transition-state theory on ωB97M-V//r²SCAN+rVV10 with a CCSD(T) cluster correction gives the reaction O-Si(nPr)Cl2* + H2O → O-Si(nPr)Cl(OH)* + HCl (co-reactant's ligand exchange; following O-H* + Si(nPr)Cl3 → O-Si(nPr)Cl2* + HCl; the grafted Si is bonded to one O of the surface) on α-cristobalite SiO2(101) with 4.9 single silanols per nm² (1.63 nm² cell) (remark: r2SCAN+rVV10 missed its lab check on barriers) a log10 of the reaction rate per free site in s⁻¹ from the gas at 1 Torr and 100 °C of -1.7, a log10 of the reaction rate per free site in s⁻¹ from the gas at 1 Torr and 200 °C of -1.0, a log10 of the reaction rate per free site in s⁻¹ from the gas at 1 Torr and 300 °C of -0.5, a log10 of the reaction rate per free site in s⁻¹ from the gas at 1 Torr and 400 °C of -0.2, a log₁₀ of the first-order rate constant for reaction from the adsorbed state, in s⁻¹, at 100 °C of 2.7 and a log₁₀ of the first-order rate constant for reaction from the adsorbed state, in s⁻¹, at 200 °C of 4.6.
transition-state theory on ωB97M-V//r²SCAN+rVV10 predicts that the reaction Si2H6(g) + H* → SiH3* + SiH4(g) (exchange with a surface group; the molecule's Si atom gives one of its own H atoms to the leaving group, and takes the surface's) at a surface Si atom on H/Si(001)-(2×1) with ε∥ = −1.5% (2.29 nm² cell) (remark: not checked against measurements) has a log10 of the reaction rate per free site in s⁻¹ from the gas at 1 Torr and 400 °C of -8.7, a log10 of the reaction rate per free site in s⁻¹ from the gas at 1 Torr and 600 °C of -6.0, a log10 of the reaction rate per free site in s⁻¹ from the gas at 1 Torr and 800 °C of -4.4, a log10 of the reaction rate per free site in s⁻¹ from the gas at 1 Torr and 1000 °C of -3.2, a log₁₀ of the first-order rate constant for reaction from the adsorbed state, in s⁻¹, at 400 °C of -1.3 and a log₁₀ of the first-order rate constant for reaction from the adsorbed state, in s⁻¹, at 600 °C of 1.9.
transition-state theory on ωB97M-V//r²SCAN+rVV10 with a CCSD(T) cluster correction gives the reaction SiCl2(g) + H* → SiHCl2* (insertion in a surface bond) at a surface Si atom on H-covered 4H-SiC(11-20) (1.07 nm² cell) (remark: not checked against measurements) a log10 of the reaction rate per free site in s⁻¹ from the gas at 1 Torr and 1100 °C of -0.4, a log10 of the reaction rate per free site in s⁻¹ from the gas at 1 Torr and 1350 °C of 0.0, a log10 of the reaction rate per free site in s⁻¹ from the gas at 1 Torr and 1600 °C of 0.3, a log₁₀ of the first-order rate constant for reaction from the adsorbed state, in s⁻¹, at 1100 °C of 8.8 and a log₁₀ of the first-order rate constant for reaction from the adsorbed state, in s⁻¹, at 1350 °C of 9.3.
transition-state theory on RPBE//r²SCAN+rVV10 predicts that the reaction SiH2Cl2(g) → SiH2Cl* + Cl* (dissociative adsorption) at the two atoms of one dimer (bare Si and bare Si) on H-terminated Si(001)-(2×1) apart from the reaction site, with one subsurface Ge atom directly below the reaction site (2.36 nm² cell) (remark: r2SCAN+rVV10 missed its lab check on barriers) has a log10 of the reaction rate per free site in s⁻¹ from the gas at 1 Torr and 400 °C of -0.9, a log10 of the reaction rate per free site in s⁻¹ from the gas at 1 Torr and 600 °C of -0.3, a log10 of the reaction rate per free site in s⁻¹ from the gas at 1 Torr and 800 °C of 0.0 and a log10 of the reaction rate per free site in s⁻¹ from the gas at 1 Torr and 1000 °C of 0.3.
transition-state theory on HSE06-D3(BJ)//r²SCAN+rVV10 with a CCSD(T) cluster correction predicts that the etch step (*Ge)(*GeH)2GeH + HCl(g) → (*Ge)(*GeH)2GeCl + H2(g) (HCl replacing H) on Ge(110) surface with each topmost Ge atom bonded to one H atom (1.36 nm² cell) (remark: r2SCAN+rVV10 missed its lab check on barriers) has a log10 of the reaction rate per free site in s⁻¹ from the gas phase at 1 Torr and 25 °C of -22.4, a log10 of the reaction rate per free site in s⁻¹ from the gas phase at 1 Torr and 250 °C of -11.3, a log10 of the reaction rate per free site in s⁻¹ from the gas phase at 1 Torr and 600 °C of -5.3 and a base-10 logarithm of the first-order rate constant in s⁻¹ for reaction of the adsorbed reactant at 25 °C of -15.4.